According to RPBE + dilute-defect thermodynamics, a Si vacancy in TiSi (No. 62) (remark: not checked against measurements) has an effective E_f of the defect in stoichiometric material at low T of 2.07 eV. At the PBEsol + dilute-defect thermodynamics level, Os vacancy in Os2Al3 (I4/mmm) (remark: not checked against measurements) shows an effective E_f of the defect in stoichiometric material at low T of 1.83 eV. According to PBEsol + dilute-defect thermodynamics, a Zr vacancy in Zr4Al3 (No. 191) (crystallographic Zr site with multiplicity 2 and Wyckoff letter e) (remark: not checked against measurements) has an effective E_f of the defect in stoichiometric material at low T of 2.24 eV. According to PBEsol + dilute-defect thermodynamics, an Al self-interstitial in Al2Sc (No. 227) (remark: not checked against measurements; a host atom left its site as it relaxed) has an effective E_f of the defect in stoichiometric material at low T of 3.58 eV. According to RPBE + dilute-defect thermodynamics, a Ni self-interstitial in NiSi2 (No. 225) (remark: not checked against measurements; the real crystal may never be dilute in its defects) has an effective E_f of the defect in stoichiometric material at low T of 2.22 eV. According to r2SCAN + dilute-defect thermodynamics, interstitial Ti in TiSi2 (Cmcm) (having pushed one Si off its site) (remark: not checked against measurements) has an effective E_f of the defect in stoichiometric material at low T of 5.98 eV. At the r2SCAN + dilute-defect thermodynamics level, Re on Al's site in Al6Re (Cmcm) (the 8e Al site) (remark: not checked against measurements) shows an effective E_f of the defect in stoichiometric material at low T of 2.40 eV. According to RPBE + dilute-defect thermodynamics, an Al self-interstitial in Cu3Al (No. 59) (a < b setting) (remark: not checked against measurements; a host atom left its site as it relaxed; may not be converged with the cell's size; may depend on the cell's size) has an effective E_f of the defect in stoichiometric material at low T of 3.19 eV. According to PBEsol + dilute-defect thermodynamics, an Al self-interstitial in RhAl (No. 221) (remark: not checked against measurements; a host atom left its site as it relaxed; may not be converged with the cell's size) has an effective E_f of the defect in stoichiometric material at low T of 8.06 eV. According to RPBE + dilute-defect thermodynamics, an Al vacancy in Cu2Al3 (No. 164) (2d Wyckoff site of Al) (remark: not checked against measurements; defects are too plentiful for the dilute model) has an effective E_f of the defect in stoichiometric material at low T of 0.67 eV. According to PBEsol + dilute-defect thermodynamics, Ta on the Al site in Al3Ta (No. 139) (D0_22-ordered, aluminum site at Wyckoff 2b) (remark: not checked against measurements) has an effective E_f of the defect in stoichiometric material at low T of 1.29 eV. According to RPBE + dilute-defect thermodynamics, Zr on the Si site in Zr2Si (No. 140) (remark: not checked against measurements) has an effective E_f of the defect in stoichiometric material at low T of 3.20 eV. According to RPBE + dilute-defect thermodynamics, an Al self-interstitial in Al2Ti (No. 65) (a < b setting) (remark: not checked against measurements; a host atom left its site as it relaxed) has an effective E_f of the defect in stoichiometric material at low T of 3.57 eV. According to RPBE + dilute-defect thermodynamics, Al vacancy in Pd2Al3 (P-3m1) (the 1a Al site) (remark: not checked against measurements) has an effective E_f of the defect in stoichiometric material at low T of 1.61 eV. According to r2SCAN + dilute-defect thermodynamics, a Hf self-interstitial in HfAl (No. 63) (after kicking one aluminum atom out of its site) (remark: not checked against measurements; may depend on the cell's size) has an effective E_f of the defect in stoichiometric material at low T of 4.15 eV. According to RPBE + dilute-defect thermodynamics, a Pd self-interstitial in PdAl (No. 198) (remark: not checked against measurements) has an effective E_f of the defect in stoichiometric material at low T of 3.22 eV. According to r2SCAN + dilute-defect thermodynamics, a Si vacancy in CoSi (No. 198) (remark: not checked against measurements; it's magnetic in only some functionals) has an effective E_f of the defect in stoichiometric material at low T of 1.40 eV. According to r2SCAN + dilute-defect thermodynamics, an Al self-interstitial in Al4Ca (No. 139) (remark: not checked against measurements) has an effective E_f of the defect in stoichiometric material at low T of 2.10 eV. At the r2SCAN + dilute-defect thermodynamics level, an Al vacancy in PtAl2 (No. 225) (remark: not checked against measurements) shows an effective E_f of the defect in stoichiometric material at low T of 2.05 eV. At the r2SCAN + dilute-defect thermodynamics level, interstitial Cu in CuAl2 (I4/mcm) (remark: not checked against measurements) shows an effective E_f of the defect in stoichiometric material at low T of 1.22 eV. According to RPBE + dilute-defect thermodynamics, an Al vacancy in Ru2Al3 (No. 139) (crystallographic Al site with multiplicity 4 and Wyckoff letter e) (remark: not checked against measurements) has an effective E_f of the defect in stoichiometric material at low T of 2.03 eV. At the PBEsol + dilute-defect thermodynamics level, a W self-interstitial in Al5W (No. 182) (remark: not checked against measurements; a host atom left its site as it relaxed; may depend on the cell's size) shows an effective E_f of the defect in stoichiometric material at low T of 5.83 eV. At the r2SCAN + dilute-defect thermodynamics level, Nb on Al's site in Al3Nb (I4/mmm) (the 2b Al site, D022 structure) (remark: not checked against measurements) shows an effective E_f of the defect in stoichiometric material at low T of 1.87 eV.